[r2SCAN meta-GGA] Cu2WCl6 in P21/c: largest atomic moment = 1.19 μB, magnetisation = 0.00 T, lead of parallel spins over the best other order = -15 meV per magnetic atom
[r2SCAN meta-GGA] Pd2TlSb in P-6m2: energy of formation = -0.31 eV per atom
[r2SCAN meta-GGA] ScTi2Rh4Sb in I4/mmm (remark: the magnetic order is undecided): largest atomic moment = 0.33 μB, magnetisation = 0.08 T, size of the spin polarisation at Fermi level = 41 %, lead of parallel spins over the best other order = 4 meV per magnetic atom
[HSEsol] CsNbBr6 in R-3m: computed least direct gap = 2.29 eV, density = 3.91 g/cm³, energy above competing phases = 31 meV/atom
[HSE06 hybrid DFT] Rb2CdSi4S10 in I-4: computed least direct gap = 4.43 eV
[r2SCAN meta-GGA] AgHgAsTe3 in Cc, temperature: 300, doping: 20: conductivity mass with 10²⁰ electrons per cm³ at 300 K = 0.45 mₑ, complexity factor with 10²⁰ electrons per cm³ at 300 K = 3.8, peak power factor with electrons at 300 K for 10 fs along the best axis = 18.1 μW/(cm K²), conductivity mass with 10²⁰ holes per cm³ at 300 K = 0.63 mₑ, complexity factor with 10²⁰ holes per cm³ at 300 K = 2.1, peak power factor with holes at 300 K for 10 fs along the best axis = 12.6 μW/(cm K²)
[r2SCAN meta-GGA] NaCuAl2O4 in P-3m1: density = 4.40 g/cm³, energy above competing phases = 14 meV/atom, cohesive energy = 5.48 eV/atom
[HSE06 hybrid DFT] CsLaCdTe3 in Cmcm: computed band gap = 2.46 eV